Q: What does LDA give for ZrNb2N (P4/nmm) (remark: doubtful: it includes the strain energy of another functional's geometry)?
A: The formation energy per atom is -1.1 eV atom⁻¹.

Q: What does r2SCAN give for monoclinic In6NSb3As2 (Cm)?
A: The formation energy per atom is -0.1 eV atom⁻¹.

Q: What does PET-OMAD-S (machine-learned potential) give for trigonal ordered Hf0.5Zr0.25Ti0.25N (P3m1)?
A: The formation energy per atom is -1.9 eV atom⁻¹.

Q: What does r2SCAN+D3(BJ)-ATM give for orthorhombic Sc3Cu (Pnma)?
A: The formation energy per atom is -0.2 eV atom⁻¹.

Task: estimate the r2SCAN result for LaAsP (P21/c).
Answer: formation energy per atom -1.2 eV atom⁻¹

Task: estimate the HSE06 result for ZnAl2Se4 (Fd-3m).
Answer: formation energy per atom -1.0 eV atom⁻¹

Task: estimate the PBEsol result for cubic Sc2RhZn (Fm-3m).
Answer: formation energy per atom -0.7 eV atom⁻¹

Q: What does r2SCAN give for β-ThSi2?
A: The formation energy per atom is -0.6 eV atom⁻¹.
Experimentally, it has a formation enthalpy of -174.1 kJ/mol (hexagonal, 298 K).

Task: estimate the PET-OMat-S (machine-learned potential) result for SiBiTe3 (P-31m) (remark: doubtful: it includes the strain energy of another functional's geometry).
Answer: formation energy per atom -0.2 eV atom⁻¹

Q: What does vdW-DF2 give for TaTi3Ru4Ni4Pt4 (Immm) (remark: doubtful: it includes the strain energy of another functional's geometry)?
A: The formation energy per atom is -0.4 eV atom⁻¹.

Q: What does optPBE-vdW give for tetragonal ZrPt2Si2 (P4/nmm) (remark: doubtful: it includes the strain energy of another functional's geometry)?
A: The formation energy per atom is -0.8 eV atom⁻¹.

Q: What does PET-MAD-S 1.6 (machine-learned potential) give for TaNbMo2 (P4/mmm)?
A: The formation energy per atom is -0.2 eV atom⁻¹.

Task: estimate the SevenNet-l3i5 (machine-learned potential) result for orthorhombic Y3ScPd8Cu4 (Immm).
Answer: formation energy per atom -0.7 eV atom⁻¹

Task: estimate the r2SCAN result for tetragonal SrCu2As2 (P4/nmm).
Answer: formation energy per atom -0.6 eV atom⁻¹

Q: What does HSE06 give for monoclinic K4InBr2Cl3 (C2/m)?
A: The formation energy per atom is -1.8 eV atom⁻¹.

Q: What does mBEEF give for orthorhombic YTeBr (Pmmn) (remark: doubtful: it includes the strain energy of another functional's geometry)?
A: The formation energy per atom is -1.9 eV atom⁻¹.

Q: What does HSE06 give for tetragonal TiMnSb (P4/nmm) (remark: doubtful: it includes the strain energy of another functional's geometry)?
A: The formation energy per atom is 0.2 eV atom⁻¹.

Q: What does r2SCAN+D3(BJ)-ATM give for hexagonal Ir2B3 (P6_3/mmc)?
A: The formation energy per atom is -0.1 eV atom⁻¹.

Q: What does SOGGA give for Y3RhPd2InSn2 (Amm2) (remark: doubtful: it includes the strain energy of another functional's geometry)?
A: The formation energy per atom is -0.9 eV atom⁻¹.

Q: What does optPBE-vdW give for tetragonal K2LaReN4 (I-4) (remark: doubtful: it includes the strain energy of another functional's geometry)?
A: The formation energy per atom is -0.7 eV atom⁻¹.

Q: What does r2SCAN give for orthorhombic CsHg2InSe4 (I222)?
A: The formation energy per atom is -0.7 eV atom⁻¹.

Task: estimate the r2SCAN result for monoclinic La6PtSe5 (C2/m).
Answer: formation energy per atom -2.1 eV atom⁻¹

Task: estimate the HSE06 result for BeZnSi2P4 (Ama2) (remark: doubtful: it includes the strain energy of another functional's geometry).
Answer: formation energy per atom -0.3 eV atom⁻¹

Q: What does rVV10 give for orthorhombic ordered InSe0.5S0.5 (Imm2)?
A: The formation energy per atom is -0.5 eV atom⁻¹.